Relaxed structures from a DFT study of these cases:
- C on O's site with added H near the interface of amorphous Al2O3 on amorphous InGaZn4O7
- C on O's site near the interface of amorphous Al2O3 on amorphous InGaZn4O7

They can include metastable forms and reference structures, such as a clean host or a free molecule. Learned potentials proposed many of the starting structures, and made any amorphous part.

A periodic cell (Al52CGa11HIn11O154Zn44, charge -1), relaxed in r2SCAN:
274
Lattice="11 0 0 0 11 0 0 0 25.5228" pbc="T T T"
Al 3.621 1.363 0.04
Zn 3.555 4.401 0.056
Zn 0.546 1.33 0.199
O 5.507 3.89 0.18
O 8.557 7.753 0.182
Al 10.676 4.58 0.355
Zn 2.237 6.984 0.399
Zn 5.08 8.642 0.392
Ga 6.647 0.504 0.52
Zn 10.51 7.908 0.458
O 7.006 9.735 0.588
In 7.557 5.815 0.68
O 3.203 8.855 0.803
Zn 8.614 2.308 1.441
O 2.977 5.603 1.447
O 5.996 7.199 1.436
O 3.94 1.877 1.701
O 10.414 1.55 1.827
O 6.87 1.367 2.127
O 7.745 3.982 2.069
O 10.837 4.465 2.143
O 0.86 7.601 2.094
In 7.736 8.446 2.125
In 5.685 3.19 2.28
Zn 4.45 6.513 2.393
Zn 1.333 5.697 2.582
O 8.674 6.589 2.564
Zn 2.348 8.897 2.642
Zn 10.715 10.883 2.791
O 9.528 9.356 2.938
Ga 3.029 0.944 3.038
O 1.656 10.677 2.997
Zn 0.315 2.766 3.164
O 4.848 4.867 3.322
Zn 10.46 7.673 3.536
In 8.92 4.809 3.65
O 3.774 7.9 3.621
O 6.934 9.588 3.639
Zn 6.292 0.618 3.849
O 2.142 2.424 3.788
O 4.388 10.969 3.787
O 5.481 2.503 4.37
O 1.93 5.454 4.437
Zn 5.253 8.94 4.428
Ga 8.628 10.016 4.589
O 10.174 3.345 4.697
In 3.398 3.83 4.671
O 10.26 0.157 4.775
Zn 5.716 5.731 4.841
O 0.89 8.344 4.843
O 9.935 6.277 5.029
Zn 2.579 7.287 5.071
O 7.655 0.439 5.345
O 7.544 5.004 5.281
Zn 0.958 10.28 5.259
O 6.334 7.378 5.536
Zn 4.282 0.513 5.666
In 0.356 4.809 5.736
O 8.903 8.616 5.75
Zn 9.416 1.575 5.905
Ga 8.097 6.851 5.918
O 2.432 0.216 6.124
O 4.625 4.644 6.086
In 6.443 3.209 6.179
O 5.061 9.761 6.177
O 1.827 3.561 6.598
In 10.705 7.917 6.613
O 3.256 7.722 6.812
Zn 6.633 10.812 6.909
O 5.368 1.449 6.997
Zn 1.528 1.628 6.968
O 8.191 2.452 7.148
Zn 5.367 8.169 7.227
O 0.567 6.144 7.411
O 0.753 9.509 7.377
Zn 2.819 9.589 7.375
O 10.712 1.486 7.544
O 8.759 6.905 7.723
Zn 4.679 5.106 7.967
O 6.251 4.035 8.169
Zn 2.335 6.788 8.194
O 6.754 9.574 8.383
Zn 4.232 1.15 8.544
Zn 9.704 2.849 8.536
Ga 1.962 3.796 8.466
O 5.609 6.747 8.477
Zn 0.059 10.848 8.58
O 2.539 2.071 8.795
Zn 6.995 2.39 8.852
Zn 7.29 5.588 8.889
Zn 10.226 5.709 8.92
O 3.84 10.261 8.883
O 3.078 5.109 9.045
In 8.332 8.508 9.209
O 0.39 3.987 9.372
O 8.797 4.449 9.365
O 9.565 10.121 9.642
O 2.341 7.72 9.824
O 5.701 1.282 9.873
O 8.601 1.997 10.051
Zn 5.728 10.222 10.054
O 10.417 7.14 10.217
O 1.179 10.942 10.188
Zn 5.484 7.326 10.3
O 7.5 7.032 10.415
In 2.862 9.587 10.671
Ga 8.606 0.338 10.81
In 2.136 1.673 10.921
Ga 1.064 7.239 11.03
Ga 8.407 3.639 11.146
O 6.56 3.766 11.077
Zn 3.329 5.034 11.112
O 4.795 8.867 11.239
O 7.305 10.165 11.233
O 3.693 3.126 11.293
Zn 0.347 4.388 11.337
Zn 10.828 9.942 11.328
Ga 5.385 2.332 11.37
O 4.752 6.183 11.706
Zn 8.958 6.901 11.714
O 3.421 0.284 11.815
O 9.559 4.965 11.871
O 1.646 5.745 12.024
O 1.194 8.782 12.021
O 0.716 2.656 12.085
O 9.812 0.313 12.192
Zn 5.895 4.978 12.543
O 9.376 8.539 12.682
O 8.544 2.547 12.783
Zn 4.776 7.794 12.949
O 5.752 1.393 12.96
Zn 7.75 9.554 13.017
Ga 10.254 1.909 13.074
Al 4.179 0.555 13.367
Zn 0.014 8.601 13.672
Zn 9.848 5.315 13.807
O 8.156 6.222 13.904
O 3.053 7.536 13.871
H 7.479 5.435 13.96
Ga 7.187 2.559 14.084
Zn 1.643 2.74 14.134
Zn 4.462 3.357 14.142
Al 2.041 6.093 14.076
O 6.326 8.276 14.127
O 3.32 1.779 14.201
C 6.274 4.223 14.226
O 0.332 1.238 14.346
O 2.733 4.465 14.266
O 0.276 6.71 14.275
O 4.24 10.016 14.326
O 10.608 3.719 14.405
O 7.267 10.543 14.642
O 1.257 9.616 14.808
Al 2.89 8.939 14.923
Al 7.573 7.413 15.123
Al 5.78 9.768 15.261
Al 0.434 0.019 15.526
O 7.881 1.88 15.757
O 9.05 7.921 15.945
Al 8.17 0.184 15.972
O 1.857 6.051 16.046
O 9.785 10.484 15.975
Al 10.794 3.813 16.128
Al 5.93 4.83 16.059
O 4.375 5.752 16.095
Al 0.224 6.747 16.109
O 4.542 3.283 16.249
Al 3.005 4.455 16.191
O 1.524 3.287 16.297
O 6.913 6.403 16.388
O 5.345 0.176 16.558
O 10.11 5.46 16.605
O 3.212 8.491 16.587
O 6.315 8.879 16.717
O 0.996 0.542 17.028
O 7.403 4.163 17.048
Al 9.794 9.049 17.016
Al 4.848 1.798 17.118
O 0.373 8.242 17.098
O 9.903 2.884 17.258
Al 1.642 2.021 17.549
Al 8 2.548 17.497
Al 8.506 5.442 17.541
Al 3.522 6.503 17.473
O 7.767 10.965 17.724
Al 1.968 8.711 17.822
Al 6.432 7.486 17.883
O 3.305 1.549 17.978
O 3.067 4.762 17.993
Al 6.091 10.255 17.973
O 6.194 2.301 18.218
O 5.021 6.611 18.524
O 7.788 6.635 18.678
O 2.433 7.26 18.652
O 9.534 9.458 18.723
O 2.212 10.067 18.879
O 1.111 2.936 18.968
O 8.805 1.905 19.083
Al 10.206 3.099 19.104
O 9.19 4.602 19.099
O 6.038 8.858 19.125
O 5.09 0.128 19.337
Al 8.95 0.151 19.253
Al 3.334 0.364 19.283
Al 2.516 4.189 19.533
Al 5.766 3.089 19.717
O 3.964 3.103 20.135
O 6.463 4.679 20.088
O 1.138 5.325 20.083
Al 5.205 5.92 20.131
Al 10.029 8.501 20.104
Al 8.216 5.626 20.18
O 0.75 8.43 20.22
O 10.693 0.28 20.302
Al 2.026 6.99 20.354
O 9.415 6.97 20.523
Al 1.19 10.166 20.46
Al 5.059 8.641 20.59
O 7.775 10.825 20.58
O 3.575 5.579 20.675
Al 6.114 0.334 20.847
O 2.467 0.431 20.835
O 10.511 3.063 20.962
O 3.332 8.341 21.009
O 5.935 2.056 21.157
O 5.864 7.159 21.231
Al 0.547 4.402 21.432
Al 10.744 1.464 21.686
O 9.521 9.194 21.674
O 5.319 9.99 21.68
Al 4.307 2.619 21.861
O 2.156 3.793 22.052
O 8.352 5.561 22.054
O 1.834 6.656 22.167
Al 9.039 7.304 22.224
Al 8.415 10.5 22.252
O 0.958 10.085 22.411
Al 3.275 5.338 22.526
Al 2.357 0.332 22.621
O 9.241 1.146 22.552
O 3.979 1.154 22.805
O 4.713 4.08 22.832
Al 2.984 8.073 22.776
O 6.851 0.319 23.04
O 1.07 1.635 22.951
O 10.771 4.839 22.983
O 7.637 7.944 23.033
Al 5.977 7.221 23.11
O 4.212 6.823 23.197
O 10.438 7.51 23.32
O 7.544 3.383 23.414
Al 8.945 4.588 23.359
Al 10.622 9.324 23.409
Al 5.082 10.569 23.403
O 3.272 9.847 23.51
Al 7.901 1.667 23.574
Al 0.819 6.367 23.683
Al 1.64 3.276 23.778
O 8.973 9.959 23.924
Al 6.034 4.22 24.018
O 2.27 5.098 24.108
O 5.755 8.868 24.113
O 6.536 5.88 24.233
O 1.94 7.875 24.254
Al 7.703 8.899 24.572
O 3.021 2.751 24.76
Al 2.123 9.578 25.028
O 5.049 0.415 25.105
O 0.39 3.164 25.113
O 9.066 4.731 25.142
O 0.299 9.549 25.126
O 8.022 1.486 25.298
O 0.336 6.148 25.449
O 2.176 0.337 25.483

A periodic cell (Al52CGa11HIn11O154Zn44, charge +1), relaxed in r2SCAN:
274
Lattice="11 0 0 0 11 0 0 0 25.5228" pbc="T T T"
O 2.218 0.349 0.043
Zn 3.621 4.433 0.041
Al 3.656 1.383 0.068
Zn 0.582 1.343 0.212
O 5.576 3.939 0.171
O 8.587 7.766 0.183
Al 10.722 4.595 0.363
Zn 2.283 6.995 0.39
Zn 10.548 7.919 0.401
Zn 5.119 8.662 0.388
Ga 6.687 0.529 0.517
In 7.582 5.828 0.65
O 7.042 9.759 0.603
O 3.243 8.862 0.809
Zn 8.652 2.343 1.431
O 3.019 5.614 1.45
O 6.042 7.212 1.437
O 3.98 1.913 1.726
O 10.444 1.576 1.842
O 6.904 1.396 2.132
O 7.775 4.015 2.071
O 0.895 7.62 2.064
In 7.763 8.463 2.132
O 10.866 4.491 2.155
In 5.721 3.211 2.275
Zn 4.491 6.531 2.378
Zn 1.371 5.72 2.574
O 8.746 6.632 2.595
Zn 2.369 8.907 2.639
Zn 10.723 10.912 2.803
Ga 3.059 0.962 3.043
O 9.544 9.384 2.971
O 1.68 10.692 3.053
Zn 0.344 2.797 3.171
O 4.895 4.886 3.331
Zn 10.48 7.674 3.471
O 3.803 7.9 3.625
In 8.947 4.835 3.651
O 6.957 9.57 3.682
Zn 6.34 0.598 3.818
O 2.164 2.436 3.815
O 4.426 10.972 3.777
O 5.451 2.492 4.41
O 1.94 5.463 4.447
Zn 5.238 8.981 4.437
In 3.433 3.863 4.637
Ga 8.667 10.015 4.623
O 10.194 3.377 4.717
O 10.289 0.174 4.801
Zn 5.733 5.781 4.844
O 0.945 8.373 4.777
O 9.947 6.321 5.071
Zn 2.615 7.286 5.066
Zn 1.057 10.338 5.186
O 7.553 5.021 5.283
O 7.663 0.434 5.362
Zn 4.348 0.626 5.627
O 6.351 7.404 5.591
In 0.364 4.849 5.762
O 8.924 8.653 5.849
Zn 9.423 1.61 5.875
Ga 8.128 6.874 5.929
O 2.493 0.327 6.117
O 4.64 4.667 6.092
In 6.437 3.26 6.173
O 4.948 9.767 6.21
In 10.794 7.974 6.53
O 1.828 3.639 6.674
O 3.256 7.683 6.835
Zn 1.534 1.71 6.921
Zn 6.612 10.748 6.869
O 5.429 1.448 7.062
O 8.188 2.479 7.142
Zn 5.363 8.124 7.247
O 0.858 9.544 7.308
Zn 2.95 9.632 7.264
O 10.722 1.554 7.525
O 0.519 6.203 7.466
O 8.639 6.839 7.764
Zn 4.608 5.083 7.976
O 6.179 3.994 8.244
Zn 2.32 6.813 8.234
O 6.702 9.503 8.337
Zn 0.064 10.863 8.432
Zn 4.209 1.166 8.547
Zn 9.681 2.885 8.508
Ga 1.919 3.845 8.536
O 5.495 6.72 8.565
Zn 6.932 2.267 8.713
Zn 7.216 5.625 8.759
O 2.559 2.139 8.874
Zn 10.151 5.781 8.936
O 3.825 10.276 8.917
O 3.059 5.132 9.161
In 8.265 8.442 9.21
O 8.715 4.472 9.288
O 0.317 4.028 9.39
O 9.506 10.128 9.471
O 5.697 1.289 9.899
O 2.095 7.737 9.851
Zn 5.605 10.09 9.972
O 8.539 2.021 10.105
O 1.141 10.954 10.085
O 7.429 6.98 10.434
O 10.169 7.144 10.369
Zn 5.466 7.134 10.467
Ga 8.47 0.267 10.597
In 2.782 9.526 10.634
In 2.116 1.644 10.915
Ga 8.312 3.75 10.967
Ga 0.863 7.22 11.081
O 7.24 10.039 11.081
Zn 10.801 9.979 11.083
Zn 3.41 5.092 11.193
O 4.68 8.742 11.227
Ga 5.423 2.281 11.42
Zn 0.307 4.306 11.365
O 3.704 3.108 11.492
O 6.61 3.699 11.6
O 3.218 0.163 11.851
O 9.514 4.787 11.875
Zn 8.689 6.86 11.883
O 0.585 2.51 12.05
O 1.581 5.724 11.978
O 4.892 6.018 12.031
O 9.57 0.093 12.09
O 0.886 8.782 12.051
O 5.617 1.11 12.88
Ga 10.197 1.577 12.925
Zn 4.724 7.776 13.014
Zn 7.52 9.691 12.953
Zn 6.168 4.964 13.156
O 8.52 2.372 13.312
O 8.884 8.328 13.295
Al 3.99 0.456 13.382
Zn 4.066 3.362 13.574
O 7.825 5.988 13.639
Zn 10.763 8.623 13.684
Zn 9.628 5.266 13.799
O 2.92 7.542 13.772
Al 1.857 6.114 13.916
H 8.936 2.997 13.964
O 2.564 4.471 14.144
O 0.088 6.668 14.125
O 6.294 8.424 14.098
O 3.139 1.732 14.155
Zn 1.432 2.653 14.18
O 0.183 1.104 14.321
Ga 6.87 1.889 14.295
O 4.136 9.99 14.406
O 10.461 3.715 14.457
C 5.758 3.493 14.626
O 7.158 10.836 14.623
Al 7.752 7.417 14.77
O 1.144 9.523 14.839
Al 2.792 8.862 14.929
Al 5.741 9.804 15.272
Al 0.345 10.937 15.561
O 4.342 5.71 15.941
O 1.716 6.098 15.853
O 9.231 7.73 15.912
O 7.883 1.835 15.976
O 4.964 3.264 15.971
Al 2.818 4.638 16.011
Al 0.062 6.832 15.989
O 9.692 10.377 16.026
Al 8.111 0.136 16.145
Al 6.022 4.963 16.074
O 6.859 6.563 16.117
O 1.513 3.301 16.207
Al 10.78 3.844 16.154
O 5.367 0.206 16.572
O 3.226 8.379 16.569
O 10.192 5.452 16.665
O 6.498 9.018 16.689
O 0.982 0.587 16.976
O 7.486 4.289 17.011
Al 4.976 1.85 17.098
O 0.401 8.217 17.139
Al 9.787 8.943 17.07
O 9.922 2.934 17.313
Al 3.634 6.532 17.409
Al 1.686 2.042 17.472
Al 8.031 2.636 17.571
Al 8.682 5.421 17.621
Al 6.517 7.507 17.728
O 3.075 4.758 17.816
O 3.379 1.631 17.872
Al 1.996 8.656 17.859
O 7.742 10.968 17.877
Al 6.088 10.274 18.025
O 6.226 2.436 18.236
O 5.172 6.477 18.353
O 7.872 6.681 18.562
O 2.571 7.225 18.656
O 9.534 9.453 18.737
O 2.291 10.096 18.808
O 1.176 2.952 18.896
O 5.894 8.812 19.035
O 8.833 1.932 19.131
Al 10.265 3.09 19.137
Al 3.379 0.433 19.224
O 9.24 4.612 19.168
O 5.133 0.198 19.344
Al 8.962 0.164 19.299
Al 2.552 4.202 19.396
Al 5.796 3.161 19.763
O 3.984 3.171 20.071
O 6.534 4.747 20.097
O 1.227 5.301 20.064
Al 5.277 5.991 20.067
O 0.816 8.438 20.131
Al 10.086 8.534 20.115
Al 8.241 5.669 20.199
O 10.731 0.277 20.279
Al 2.12 6.977 20.351
Al 1.256 10.181 20.411
O 9.397 7.032 20.509
O 3.654 5.649 20.633
Al 5.056 8.699 20.592
O 7.783 10.822 20.615
O 2.501 0.48 20.777
Al 6.138 0.403 20.9
O 10.633 3.04 20.952
O 3.338 8.393 21.01
O 5.917 2.123 21.178
O 5.91 7.223 21.186
Al 0.673 4.371 21.431
Al 10.798 1.441 21.694
O 9.598 9.227 21.691
O 5.329 10.035 21.681
Al 4.226 2.696 21.849
O 2.292 3.756 22.065
O 8.429 5.587 22.068
O 1.884 6.654 22.15
Al 9.08 7.327 22.232
Al 8.442 10.502 22.271
O 1.02 10.093 22.358
O 9.281 1.153 22.546
Al 3.358 5.38 22.517
Al 2.402 0.35 22.581
O 3.995 1.192 22.781
O 4.767 4.132 22.813
Al 3.01 8.114 22.775
O 6.874 0.359 23.032
O 1.116 1.637 22.963
O 10.865 4.814 22.968
O 7.676 7.995 23.011
Al 6.02 7.268 23.088
O 4.259 6.879 23.169
O 10.49 7.517 23.312
O 7.608 3.41 23.401
Al 9.027 4.592 23.352
Al 10.67 9.346 23.381
Al 5.107 10.611 23.411
O 3.301 9.888 23.522
Al 7.945 1.693 23.569
Al 0.878 6.371 23.674
Al 1.696 3.288 23.799
O 9.011 9.977 23.934
Al 6.092 4.252 23.99
O 2.336 5.12 24.095
O 5.798 8.905 24.115
O 6.575 5.921 24.205
O 1.981 7.894 24.246
Al 7.737 8.922 24.578
O 3.077 2.77 24.775
Al 2.166 9.605 25.04
O 5.083 0.448 25.111
O 0.444 3.179 25.131
O 9.118 4.75 25.137
O 0.343 9.578 25.096
O 8.057 1.512 25.297
O 0.388 6.154 25.436

A periodic cell (Al52CGa11HIn11O154Zn44, charge +3), relaxed in r2SCAN:
274
Lattice="11 0 0 0 11 0 0 0 25.5228" pbc="T T T"
O 2.21 0.352 0.015
Zn 3.622 4.432 0.049
Al 3.65 1.384 0.059
Zn 0.576 1.346 0.217
O 5.584 3.963 0.169
O 8.571 7.748 0.178
Al 10.711 4.593 0.38
Zn 2.268 6.995 0.406
Zn 10.53 7.904 0.415
Zn 5.112 8.657 0.404
Ga 6.672 0.514 0.526
O 7.023 9.743 0.611
In 7.56 5.813 0.654
O 3.234 8.858 0.811
Zn 8.64 2.335 1.415
O 6.036 7.203 1.438
O 3.01 5.605 1.452
O 3.969 1.92 1.714
O 10.43 1.571 1.837
O 6.897 1.389 2.131
O 7.768 4.003 2.069
O 0.892 7.611 2.067
In 7.755 8.45 2.139
O 10.853 4.486 2.172
In 5.719 3.203 2.267
Zn 4.483 6.522 2.373
Zn 1.366 5.708 2.576
O 8.741 6.623 2.594
Zn 2.363 8.901 2.64
Zn 10.699 10.904 2.786
Ga 3.054 0.961 3.027
O 9.537 9.369 2.983
O 1.669 10.693 3.033
Zn 0.334 2.783 3.173
O 4.899 4.876 3.319
Zn 10.476 7.66 3.462
In 8.945 4.822 3.64
O 3.801 7.894 3.616
O 6.958 9.565 3.691
Zn 6.342 0.583 3.809
O 2.155 2.423 3.82
O 4.419 10.962 3.757
O 5.426 2.475 4.413
O 1.941 5.456 4.448
Zn 5.224 8.99 4.415
In 3.438 3.857 4.612
Ga 8.668 10.005 4.633
O 10.187 3.367 4.724
O 10.294 0.164 4.803
Zn 5.74 5.781 4.822
O 0.961 8.383 4.769
O 9.942 6.334 5.068
Zn 2.624 7.274 5.057
Zn 1.085 10.348 5.115
O 7.554 5.009 5.276
O 7.667 0.436 5.358
Zn 4.346 0.646 5.599
O 6.36 7.398 5.581
In 0.358 4.85 5.746
Zn 9.411 1.607 5.861
Ga 8.134 6.863 5.915
O 8.916 8.66 5.892
O 2.487 0.322 6.101
O 4.641 4.667 6.072
In 6.43 3.264 6.157
O 4.936 9.771 6.195
In 10.81 7.993 6.506
O 1.8 3.624 6.673
Zn 1.489 1.705 6.847
O 3.269 7.672 6.826
Zn 6.598 10.745 6.845
O 5.427 1.449 7.058
O 8.183 2.482 7.144
Zn 5.351 8.111 7.207
Zn 2.96 9.632 7.226
O 0.892 9.495 7.379
O 10.711 1.534 7.532
O 0.512 6.207 7.453
O 8.612 6.795 7.764
Zn 4.604 5.098 7.94
O 6.162 3.988 8.249
Zn 2.291 6.838 8.212
O 6.683 9.517 8.334
Zn 0.06 10.845 8.425
Zn 4.183 1.179 8.513
Zn 9.673 2.867 8.499
Ga 1.901 3.826 8.521
O 5.509 6.724 8.553
Zn 6.92 2.247 8.676
Zn 7.209 5.595 8.744
O 2.55 2.138 8.906
Zn 10.155 5.763 8.891
O 3.823 10.286 8.895
O 3.04 5.136 9.106
In 8.238 8.418 9.135
O 8.723 4.46 9.3
O 0.319 4.023 9.417
O 9.483 10.092 9.474
O 5.688 1.3 9.88
O 2.178 7.69 9.894
Zn 5.593 10.123 9.947
O 8.557 2 10.13
O 1.106 10.938 10.112
O 10.21 7.12 10.335
Zn 5.456 7.211 10.412
O 7.425 6.993 10.456
Ga 8.452 0.237 10.589
In 2.774 9.549 10.583
In 2.078 1.649 10.913
Ga 8.341 3.723 10.958
Zn 3.383 5.154 11.067
Ga 0.889 7.208 11.069
Zn 10.771 9.915 11.064
O 7.186 10.067 11.109
O 4.669 8.774 11.229
Ga 5.404 2.305 11.372
Zn 0.282 4.31 11.374
O 3.708 3.174 11.471
O 6.627 3.695 11.591
O 3.227 0.179 11.809
Zn 8.79 6.856 11.798
O 9.482 4.827 11.907
O 1.585 5.718 11.995
O 4.839 6.056 11.991
O 9.527 0.008 12.11
O 0.536 2.498 12.067
O 0.84 8.739 12.079
O 5.575 1.2 12.882
Ga 10.171 1.495 12.903
Zn 6.287 5.152 12.855
Zn 7.53 9.628 12.933
Zn 4.706 7.836 12.985
Al 3.965 0.485 13.348
O 8.524 2.362 13.335
O 8.863 8.207 13.314
Zn 3.968 3.488 13.448
Zn 10.756 8.561 13.718
Zn 9.618 5.274 13.837
O 7.758 5.87 13.815
O 2.939 7.557 13.806
Al 1.887 6.13 13.89
O 3.083 1.793 14.039
H 9.007 2.969 13.982
O 6.279 8.421 14.126
Zn 1.353 2.628 14.168
O 2.492 4.481 14.193
O 0.147 6.61 14.217
O 0.121 1.08 14.346
Ga 6.965 1.748 14.302
O 4.13 10.036 14.412
O 10.395 3.691 14.494
O 7.141 10.824 14.597
C 5.452 3.012 14.712
Al 7.759 7.405 14.787
Al 2.781 8.902 14.934
O 1.116 9.515 14.861
Al 5.747 9.798 15.282
Al 0.269 10.909 15.586
O 4.853 2.893 15.837
O 4.371 5.491 15.943
O 9.27 7.648 15.936
O 7.84 1.758 16.026
Al 2.752 4.553 16.04
O 1.849 6.15 15.996
Al 0.126 6.805 16.063
O 9.625 10.321 16.05
Al 8.011 0.013 16.238
O 1.461 3.244 16.224
Al 10.73 3.782 16.184
O 6.777 6.772 16.17
O 5.33 0.118 16.638
O 3.251 8.392 16.566
Al 5.959 5.344 16.708
O 10.273 5.414 16.735
O 6.809 9.205 16.696
O 0.91 0.555 17.003
O 7.451 4.359 17.037
Al 9.779 8.897 17.094
Al 4.936 1.714 17.237
O 0.419 8.219 17.177
Al 3.478 6.517 17.289
O 9.835 2.937 17.358
Al 1.628 1.994 17.52
Al 7.993 2.594 17.608
Al 8.763 5.404 17.686
O 3.07 4.705 17.829
Al 6.608 7.657 17.761
O 3.323 1.594 17.915
Al 2.012 8.682 17.897
O 7.71 0.118 17.998
Al 6.113 10.334 18.113
O 6.159 2.523 18.218
O 5.249 6.347 18.186
O 7.89 6.693 18.552
O 2.622 7.235 18.659
O 9.474 9.451 18.741
O 2.307 10.11 18.845
O 1.132 2.946 18.912
O 5.775 8.796 18.954
O 8.787 1.985 19.228
Al 10.236 3.095 19.198
O 9.25 4.635 19.229
Al 3.368 0.443 19.308
Al 8.961 0.203 19.366
O 5.142 0.253 19.383
Al 2.542 4.191 19.429
Al 5.78 3.16 19.81
Al 5.264 5.986 20.014
O 3.967 3.138 20.087
O 6.526 4.755 20.075
O 1.212 5.302 20.06
O 0.801 8.441 20.101
Al 10.066 8.546 20.12
Al 8.229 5.678 20.248
O 10.71 0.286 20.288
Al 2.103 6.972 20.347
Al 1.238 10.178 20.447
O 9.37 7.049 20.519
O 3.649 5.638 20.585
Al 5.003 8.702 20.59
O 7.766 10.786 20.643
O 2.463 0.491 20.82
Al 6.159 0.422 21.025
O 10.63 3.046 20.994
O 3.296 8.396 21.003
O 5.896 7.234 21.109
O 5.92 2.147 21.22
Al 0.668 4.388 21.45
Al 10.789 1.444 21.728
O 9.613 9.229 21.705
O 5.293 10.02 21.679
Al 4.198 2.7 21.884
O 2.293 3.758 22.06
O 8.422 5.597 22.088
O 1.874 6.641 22.142
Al 9.078 7.338 22.248
Al 8.44 10.475 22.294
O 1.002 10.094 22.373
Al 3.354 5.382 22.517
Al 2.382 0.352 22.624
O 9.263 1.138 22.552
O 3.99 1.179 22.788
O 4.762 4.147 22.806
Al 2.989 8.113 22.778
O 6.842 0.363 22.993
O 1.104 1.644 22.989
O 10.861 4.821 22.983
O 7.654 8.028 22.976
O 4.258 6.889 23.12
Al 6.012 7.276 23.075
O 10.482 7.514 23.327
O 7.602 3.415 23.397
Al 9.024 4.591 23.369
Al 10.661 9.342 23.41
Al 5.075 10.582 23.431
O 3.284 9.876 23.525
Al 7.923 1.695 23.563
Al 0.873 6.368 23.688
Al 1.691 3.3 23.815
Al 6.089 4.266 23.985
O 8.994 9.968 23.954
O 2.336 5.124 24.092
O 5.783 8.898 24.117
O 6.571 5.936 24.186
O 1.974 7.882 24.248
Al 7.72 8.907 24.589
O 3.093 2.776 24.756
O 5.072 0.433 25.112
O 0.452 3.187 25.15
O 9.108 4.741 25.149
O 0.335 9.565 25.115
Al 2.154 9.596 25.053
O 8.028 1.498 25.285
O 0.381 6.148 25.447
